Simulation summary

We ran transition-state theory on optB88-vdW//r²SCAN+rVV10 (no better than guessing on published processes) on the initial uptake of (cyclopentadienyl)tris(dimethylamido)hafnium with no inhibitor on clean (0001) surface of ruthenium in comparison with amorphous HfO<sub>2</sub> bearing 6.7 OH per square nanometer (precursor partial pressure 10 Pa) (remark: r2SCAN+rVV10 missed its lab check on sticking probabilities; first steps on ideal surfaces, not a film's selectivity; one patch of a glass that a learned potential made; this approach missed its lab check on selectivity; uptake on Ru(0001) may be too high) and found that its lg of the substrate-to-substrate uptake rate ratio, Ru(0001) divided by HfO<sub>2</sub>, T = 150 °C is 0.0, its lg of the substrate-to-substrate uptake rate ratio, Ru(0001) divided by HfO<sub>2</sub>, T = 250 °C is 0.0 and its lg of the substrate-to-substrate uptake rate ratio, Ru(0001) divided by HfO<sub>2</sub>, T = 350 °C is 0.0.